First-principles data

1. Co4AgAl5 in No. 123: MACE-MPA-0 (machine-learned potential) formation energy -0.49 eV/atom
2. Sn3Se2Te4 in P-6m2: DFT-HSE06 (remark: doubtful: it includes the strain energy of another functional's geometry) formation energy 0.01 eV/atom
3. Pb4AtI7 in No. 8: DFT (LDA) formation energy -0.94 eV/atom
4. Pd3TiTeSe7 in No. 8: PET-MAD-S 1.6 (machine-learned potential) (remark: doubtful: it includes the strain energy of another functional's geometry) formation energy -0.49 eV/atom
5. ScCoBC in No. 26: r2SCAN+rVV10 formation energy -0.39 eV/atom
6. SrZrN2 in No. 166: RPA@r2SCAN formation energy -1.47 eV/atom
7. Ca2ZrO4 in I4/mmm: DFT-PBEsol formation energy -3.16 eV/atom
8. Ba2CoAuN2 in Pmmm: AM05 (remark: doubtful: it includes the strain energy of another functional's geometry) formation energy -0.41 eV/atom